[HSE06-D3(BJ)//r²SCAN+rVV10] H-covered Si(001)-2×1, reaction H* + H* → H2(g) (recombinative desorption) at neighbouring atoms of two dimers in one row (Ge-H and Ge-H), surface supercell of 2.36 nm² (remark: r2SCAN+rVV10 missed its lab check on barriers): activation barrier = 1.73 eV, reverse barrier (from the adsorbed products) = 0.05 eV, overall barrier (largest rise from any state to a later one, desorption included) = 1.77 eV
[rev-vdW-DF2//r²SCAN+rVV10] germanium (100)-(2×1) with a single chlorine on each dimer atom, etch step (*Ge)2GeCl2 + Cl2(g) → (*Ge)GeCl3 + *GeCl (Cl2 breaking the Ge-Ge back bond; once the site has reacted with 1 Cl2), cell area 1.28 nm² (remark: r2SCAN+rVV10 missed its lab check on barriers; a lower path may exist; includes the strain of a crowded layer): activation barrier (from the adsorbed state) = 0.33 eV, transition-state energy (relative to the separated reactants) = 0.14 eV, reverse barrier = 2.14 eV, overall barrier (largest rise from any state to a later one) = 0.33 eV
[RPBE//r²SCAN+rVV10] clean Si(001)-(2×1) under +3.0% biaxial strain, reaction P (adatom) + Si (top layer) → P (top layer) + Si (adatom) (an adatom's exchange into the top layer), surface supercell of 2.51 nm² (remark: not checked against measurements; a bare dimer is flat rather than buckled in some state; a structure isn't fully relaxed; its electronic state is in doubt; on this stretched face a flat dimer may be lower): activation barrier = 1.05 eV, reverse barrier = 1.23 eV
[r²SCAN+rVV10] otherwise H-covered Si(001)-2×1 with unrebonded SB steps, reaction SiH3Cl(g) → SiH3* + Cl* (dissociative adsorption) at two neighbouring atoms of a step's edge (bare Si and bare Si), 4.73 nm² cell (remark: this method missed its lab check on barriers; a spin crossing wasn't calculated): activation barrier (from the adsorbed state) = 0.35 eV, transition-state energy (relative to the separated reactants) = 0.05 eV, reverse barrier = 2.36 eV, overall barrier (largest rise from any state to a later one) = 0.35 eV